Calculated properties

gas-phase reaction SnCl3(OEt) → SnCl2(OEt) + Cl; PBE0-D3(BJ); Sn-Cl bond length to the leaving ligand in the reactant: 2.304 Å; total Wiberg-Mayer bond order to the dissociating ligand: 0.82; relaxed force constant of the bond that breaks: 236 N/m; Bader charge of the leaving ligand in the reactant: -0.54 e; electronic dissociation energy to frozen fragments: 362 kJ mol⁻¹
gas-phase reaction SnCl3(NEt2) → SnCl2(NEt2) + Cl; PBE0-D3(BJ); Sn-Cl bond length to the leaving ligand in the reactant: 2.321 Å; total Wiberg-Mayer bond order to the dissociating ligand: 0.79; relaxed force constant of the bond that breaks: 218 N/m; Bader charge of the leaving ligand in the reactant: -0.56 e; electronic dissociation energy to frozen fragments: 359 kJ mol⁻¹